Computed values

## TaAl (space group P-6m2)
GGA-PBEsol results
D(E) averaged from about 0.2 eV below to about 0.2 eV above E_F: 0.490 states/eV per atom
total-energy difference E − E_C2/m: -64.72 meV/atom

## SrPbSn (space group P63/mmc)
MACE-MPA-0 (machine-learned potential) results
compression modulus: 30 GPa

## tetragonal AlGa₄As₅ (aluminum gallium arsenide) (space group I4̄)
revTPSS results
E_form: -0.34 eV/atom

## Pt4Si3Ge (space group Pm), -1.5% biaxial strain in the (001) plane
GGA-PBE results
D(E) averaged from about 0.2 eV below to about 0.2 eV above E_F: 0.244 states/eV per atom
energy relative to the unstrained structure: 5.616 meV/atom
average in-plane stress (σ_xx + σ_yy)/2 (tensile > 0): -3.793 GPa

## trigonal KZnLuH₆ (potassium zinc lutetium hydride) (space group P3m1)
r²SCAN results
remark: doubtful: it relaxed to a cell whose proportions differ from the given one's by over 8%
directional harmonic mean hole mass ⟨1/m_h*⟩⁻¹: 0.757 m₀

## trigonal AlBaSiH (space group P3m1), (0001)-plane biaxial strain: -2.4%, cell clamped out of plane
HSE results
theoretical VBM–CBM gap: 1.25 eV

## HfVS₂Se₂, freestanding sheet
GGA-PBE results
E_vac − E_F: 5.63 eV

## orthorhombic intermetallic Ru₃Co (space group Pmm2), in the unit cell of Ru₃Rh
revTPSS results
D(E) averaged from about 0.2 eV below to about 0.2 eV above E_F: 1.082 states/eV per atom
mean Fermi speed: 3.679 10⁵ m/s
spin polarization around the Fermi energy: -1.57 %
maximum local spin moment: 0.983 μB